Calculations on zinc blende ZnS with Cd on 50% of the cation sites (stress-free, one quasi-random Zn24Cd24S48 cell) with LDA (remark: the same calculation in HSE06 missed its lab check) yield a calculated energy gap (counting any defect levels) of 1.40 eV.
Calculations on an ordered monolayer of the alcohol C8H18O (R-OH → RO* + H*, R = octyl, H* on a surface anion) on pristine RuO₂(110) (2.55 molecules/nm², 1 per cell) with r²SCAN+rVV10 on rev-vdW-DF2 geometries (remark: not checked against measurements; r2SCAN+rVV10's magnetism here may be an artefact) yield a φ (uncoated substrate) of 5.60 eV.
With HSE06 on r²SCAN+rVV10 geometries, we obtain for Ti-doped polar orthorhombic ZrO₂ (Pca2₁) with Ti on 12.5% of cation sites ((111) film, 0% biaxial strain, Zr₂₈Ti₄O₆₄ SQS cell, homogeneous polarization switching via the tetragonal phase) a calculated energy gap (at the transition state) of 4.68 eV.
Calculations on a Co atom (bonded to 4 C, and to Ir of the surface) of intact adsorbed dicobalt hexacarbonyl tert-butylacetylene on bare Ir(111) (coverage 0.63 per nm²) with RPBE ΔSCF on r²SCAN+rVV10 geometries (remark: not checked against measurements; partly dissociated, with a bond stretched by over 18%; at best metastable, as a reacted form is lower; less sure for a transition metal in a compound) yield a core-level Co 2p3/2 binding-energy shift (relative to Co bonded to 5 C and Co in gaseous CCTBA, after adding the adsorbate-free surface's work function) of -2.60 eV.
Calculations on the interstitial N atom diffusing along the (101) twin boundary of C54-structure TiSi₂ (conventional cell with a the shortest and c the longest edge) with r²SCAN (remark: not checked against measurements) yield an activation energy for migration along [010] of 1.71 eV, an activation energy for migration along [1̄01] of 1.61 eV, a lowest-direction migration energy relative to bulk of 0.68 eV and a migration barrier in the easiest direction minus the bulk's, plus the segregation energy of 0.21 eV.
Calculations on three-coordinated Ge defect (2 × Ge, 1 × O neighbors) near the interface of Ge(001) with Al₂O₃ (0.3 Å into the Ge from interface 2, the lower (001) face of Ge against Al2O3, total charge 0, reaction: Ge• + H2 → Ge-H + H) with RPBE (remark: one path at one site in one model; an end point may not be fully relaxed; not checked against measurements) yield a total-energy change from separated reactants to separated products of 2.06 eV.
Calculations on the reaction Ru(dmpd)2* → Ru(dmpd)* + dmpd* on Ru(10-15) precovered with 1.2 dmpd per nm² (1.69 nm² cell, dmpd: 2,4-dimethylpentadienyl) with rev-vdW-DF2 (remark: this method missed its lab check on clean surfaces' barriers; a lower path may have been missed; the saddle is mainly another motion than the bond's breaking; DFT didn't follow the whole path) yield a transition-state energy relative to the gas-phase reactant of -2.89 eV.
With LAK on r²SCAN geometries, we obtain for an O atom (bonded to 3 In and 1 Ga at 2.08 to 2.22 Å) in indium gallium oxide (amorphous, 2 In per 1 Ga) (pristine structure from quench run 6) (remark: such values missed their lab check; a learned potential made the glass) a ¹⁷O NMR quadrupolar coupling parameter C_Q of 1.06 MHz.
Calculations on the reaction Cu(acac)* → Cu vacancy + Cu(acac)(g) at a top Cu atom (originally bonded to 3 Cl) on CuCl(110) facet (A = 1.60 nm² per surface cell) with HSE06-D3(BJ)//r²SCAN+rVV10 (remark: not checked against measurements; the whole slab distorted, so it may not be the real surface) yield a desorption energy (E_des) of the etch product of 2.36 eV.
With r²SCAN, we obtain for a complex of an O vacancy defect and a C atom occupying an O lattice site (Vac_{O}–C_{O}) in baddeleyite-type hafnium oxide (on O bonded to 4 Hf at 2.20 Å on average and O bonded to 3 Hf at 2.08 Å on average, magnetization 0 μB per cell at charge +2 and 1 μB per cell at charge +1, not the lowest-energy form at charge +1) (remark: it has rearranged away from the named sites; one charge is never the lowest (negative U); such energies were too low in their lab check) a vertical optical transition energy for electron ionization at q = +1 of 2.28 eV.
Calculations on an intermediate minimum on the potential energy surface for the gas-phase ligand exchange TiF₄ + TiCl₄ → TiClF₃ + TiCl₃F (singlet spin state, old bonds retained alongside the new) with r²SCAN-D4//ωB97X-D3(BJ) (remark: not checked against measurements) yield an enthalpy minus the summed enthalpies of the isolated reactants, all at 298 K of -10.6 kJ mol⁻¹.
Calculations on monoclinic (P21/c) HfO2 with Ti on 6.25% of the cation sites (clamped to the polar phase's (001) plane at +1% biaxial strain, in its own lowest orientation, one quasi-random Hf30Ti2O64 cell) with r²SCAN+rVV10 yield a mean O bond length of 2.125 Å.
Calculations on the 12 In atoms in indium gallium oxide (amorphous, 1 In per 5 Ga) (pristine structure from quench run 7) with r²SCAN (remark: not checked against measurements; a learned potential made the glass) yield an initial-state ΔBE(In 1s), avg. of the 4 atoms bonded to 5 O vs. avg. of all In of -0.10 eV and an initial-state ΔBE(In 1s), avg. of the 6 atoms bonded to 6 O vs. avg. of all In of -0.02 eV.
Calculations on the reaction OMe* + H* → MeOH (ligand's removal by adsorbed hydrogen; following MeOH → OMe* + H*) on pristine Ta(110) surface (lateral cell area of 1.23 nm²) with r²SCAN+rVV10 yield a q_Bader of the reacting O atom at the TS of -1.23 e and a q_Bader of the reacting H atom at the TS of 0.36 e.
Calculations on a Ga atom (neighbours O at 1.84, 1.85, 1.86, 1.99 and 2.16 Å; nearest metal Zn at 2.98 Å; 4.64 Å from the defect) at an O vacancy (charge +1; the missing O was bonded to 3 Ga; nearest metals Ga at 1.6 Å, Ga at 2.1 Å, Ga at 2.2 Å, Ga at 3.1 Å and Zn at 3.3 Å) in gallium zinc oxide (amorphous, 2 Ga per 1 Zn) with LAK on r²SCAN geometries (remark: not checked against measurements; a learned potential made the glass; the isotropic part lacks core polarization; this form is never the stable one in HSE06) yield a ⁶⁹Ga isotropic hyperfine coupling constant of 30.5 MHz, a principal value of A(⁶⁹Ga) with the smallest magnitude of 28.2 MHz, an intermediate-magnitude principal value of the ⁶⁹Ga hyperfine tensor of 28.5 MHz and a largest-magnitude principal value of the ⁶⁹Ga hyperfine tensor of 34.8 MHz.
With ωB97M-V/SMD//B3LYP-D4, we obtain for the TS of Si-Ge bond scission in SiH₃-GeH₃ (SiGe cluster model) via acid hydrolysis by H₃O⁺ in aqueous solution (3 further explicit waters, etchant at 1 mol/L, direct path with no adduct; at this point: Si-O forms, Si-Ge breaks and 2 H transfers) a Si–Ge(leaving group) Wiberg bond index of 0.29, an IAO charge on the central Si atom of 0.88 e, an IAO charge on the leaving Ge of -0.24 e and a WBI(Si–O, forming) of 0.53.
Calculations on cleavage fracture on (2̄01) planes in gallium oxide (No. 12) (β-gallia structure, a > c > b, β = 104°, cleavage between two adjacent gallium planes separated by 1.07 Å) with r²SCAN yield an energy per unit area to pull the two half-crystals rigidly apart by 1.4 Å of 3.718 J m⁻², an energy per unit area to pull the two half-crystals rigidly apart by 1.9 Å of 4.354 J m⁻², an energy per unit area to pull the two half-crystals rigidly apart by 2.6 Å of 4.784 J m⁻², an energy per unit area to pull the two half-crystals rigidly apart by 3.6 Å of 4.982 J m⁻² and a rigid separation energy in the large-separation limit of 5.086 J m⁻².
Calculations on Ag impurity in titanium monosilicide (No. 62) (chemical-potential range limited by precipitation of the pure elements or by vacancies forming spontaneously, without other compounds as competing phases) with r²SCAN (remark: this method missed its lab check; this route is in doubt) yield an equilibrium E_a for Si-vacancy-assisted diffusion from the ground-state site, Ti-rich of 4.22 eV and an activation energy for Si-vacancy-mediated diffusion at equilibrium under Si-rich conditions, referenced to the most stable site of 6.42 eV.
Calculations on the reaction SiH4* + Cl* → SiH3* + HCl* on Si-terminated CoSi2(111) precovered with 9.9 Cl per nm² (1.12 nm² cell) with r²SCAN+rVV10//rev-vdW-DF2 (remark: the same calculation in rev-vdW-DF2 missed its lab check on clean surfaces' barriers; the surface itself rearranges; the layer rearranges into a lower form than its reference; an adsorbed state may be short-lived; the layer has a lower arrangement that the search missed; the barrier may be too high, as the path starts above the reactants' lowest state; the layer rearranges into a higher form than its reference, and a lower one may exist; may include a further rebuilding of the surface) yield a reverse barrier referenced to the products adsorbed separately of 2.36 eV.
With r²SCAN, we obtain for a Ga atom (bonded to 4 O; 2.69 Å from the defect) at an O vacancy with one H 3.0 Å away (charge -1; as H on metal; the missing O was bonded to 1 In, 1 Ga and 1 Zn; the metals nearest to the vacant site are Zn at 1.6 Å, In at 2.0 Å, Ga at 2.5 Å, Zn at 3.1 Å and Zn at 3.5 Å) in amorphous InGaZnO4 (cooled at 270 K/ps) (remark: such values missed their lab check; a learned potential made the glass; it may ionize in a larger cell; metals trap two of the electrons, and in HSE06 such forms are almost never as stable as charge +1; includes a lasting rearrangement of the glass) a nuclear quadrupole coupling constant C_Q of ⁷¹Ga of -15.8 MHz and an EFG asymmetry parameter η of 0.83.
Calculations on CH3F adsorbed on bare monoclinic ZrO2(-111) (coverage 0.75 per nm², intact) with r²SCAN+rVV10 yield a deformation energy of the surface of 0.07 eV, an adsorbate preparation energy of 0.03 eV, an interaction energy of the deformed adsorbate and surface of -0.85 eV, a nonlocal correlation contribution to the adsorption energy (dispersion) of -0.16 eV, a ΔZPE_ads of 0.05 eV and a top harmonic vibrational wavenumber of the adsorbate of 3163 cm^-1.
With HSE06, we obtain for a complex of a Mo atom occupying an In lattice site and a Ga atom occupying an In lattice site (Mo_{In}–Ga_{In}) in bixbyite indium oxide (charge +1, spin 1, on the In site with 6 O at a mean 2.18 Å and the In site with 6 O at a mean 2.19 Å, about C1 symmetry, nucleus: Ga with 6 O at 2.00 to 2.24 Å, part of the defect, 3.35 Å from the atom with the most spin) (remark: the isotropic part lacks core polarization) a ⁶⁹Ga isotropic hyperfine coupling of 58.6 MHz and an anisotropic part (A∥ − a_iso)/2 of the ⁶⁹Ga hyperfine interaction of 1.27 MHz.
Calculations on an O vacancy holding one H (charge 0; with one electron trapped on metals) in amorphous indium gallium zinc oxide with an atomic ratio of In:Ga:Zn = 5:1:6 with HSE06 on r²SCAN geometries (remark: not checked against measurements; a learned potential made the glass; such forms are almost never the stable ones; most sites may ionize in a larger cell; some sites aren't minima in HSE06; some sites have a separate and much higher structure than the next lower charge's) yield a total In, Ga and H hyperfine broadening of the ESR signal (1σ), average of 14 sites of 296.9 mT, a second-moment width √M_2 of the whole EPR spectrum from In, Ga and H hyperfine couplings (lowest of 14 sites) of 21.4 mT, a largest overall EPR linewidth (standard deviation) from In, Ga and H hyperfine interactions across 14 sites of 771.9 mT and a 1σ dispersion across 14 sites of the root-mean-square width of the complete electron paramagnetic resonance spectrum from In, Ga and H hyperfine couplings of 219.4 mT.
Calculations on a single Ag atom adsorbed on the Ti(0001) surface at a biaxial tensile strain of 3% with transition-state theory on RPBE with PBEsol's prefactor (remark: not checked against measurements; only a scale, as the barrier is under 3 kT) yield a site-to-site jump frequency per path along the easiest direction at 25 °C of 3e+11 s⁻¹, a site-to-site jump frequency per path along the easiest direction at 100 °C of 4.2e+11 s⁻¹, a site-to-site jump frequency per path along the easiest direction at 250 °C of 6.2e+11 s⁻¹ and a site-to-site jump frequency per path along the easiest direction at 400 °C of 7.7e+11 s⁻¹.